With hybrid DFT (HSE06), we obtain for BaSnCuSe₃ (P2₁/m, no. 11) (+2% biaxial strain in the (010) plane) a DOS within ~0.4 eV of E_F of 0.387 states/eV per atom. Calculations on wolframite-type NiMoO₄ (at 10 GPa) with DFT (PBEsol) yield a mean atomic volume of 10 Å^3/atom. With hybrid DFT (HSE06), we obtain for Mo3AlC2 (P63/mmc) (on the lattice of Mo3GaC2) a B_0 of 246 GPa. With QSGW, we obtain for PtS₂ (P6₃mc, no. 186) a theoretical minimum vertical band gap of 1.981 eV. Calculations on CdHgZn3Te5 (R3m) with hybrid DFT (HSE06) yield a theoretical band gap E_g of 1.2 eV. With DFT (PBEsol), we obtain for NaClF₆ (R-3m, no. 166) (remark: without LO-TO splitting) a highest phonon wavenumber at q = 0 (without LO–TO splitting) of 618 cm⁻¹. With DFT (PBEsol), we obtain for Ti3Te2Se (R32) a B_0 of 107 GPa. With hybrid DFT (HSE06), we obtain for SrMg₂Zn₂ (I4/mmm, no. 139) a DOS within ~0.2 eV of E_F of 0.507 states/eV per atom. Calculations on Al₄ZrTiO₁₀ (Amm2, no. 38) with DFT (r2SCAN) yield an orientationally averaged effective hole mass (harmonic average) of 1.122 mₑ. Calculations on CsAgGeF6 (P312) with PBEsol+D3(BJ) yield a mean atomic volume of 19 Å^3/atom. Calculations on LaMnPdSb₂ (P4/nmm, no. 129) with SevenNet-0 (machine-learned potential) (remark: without LO-TO splitting) yield a highest phonon wavenumber at q = 0 (without LO–TO splitting) of 218 cm⁻¹. Calculations on K₂PdS₂ (Cmc2₁, no. 36) with DD-RSH-CAM yield a theoretical band gap E_g of 3.1 eV. Calculations on Ta₃W₂Mo₃ (Immm, no. 71) with DFT (r2SCAN) yield a mean atomic volume of 16 Å^3/atom. With hybrid DFT (HSE06), we obtain for HfMnSe₄ (C2/m, no. 12) (remark: doubtful: it includes the strain energy of another functional's geometry) an enthalpy of formation of -1.0 eV/atom. Calculations on hexagonal close-packed Ni (-3% biaxial strain in the (10-10) plane, other dimensions held) with DFT (PBEsol) (remark: without LO-TO splitting) yield a highest phonon wavenumber at q = 0 (without LO–TO splitting) of 357 cm⁻¹. With DFT (r2SCAN), we obtain for PtAs2 (Pa-3) a length of lattice vector a of 6.009 Å, a mass per unit volume of 10.56 g/cc and a ⟨d_NN⟩ of 2.448 Å. In experiments on it, a = 5.95 Å (C2 (pyrite type), diffraction) and the density is 10.778 g/cm³ (pyrite, 298 K, X-ray diffraction).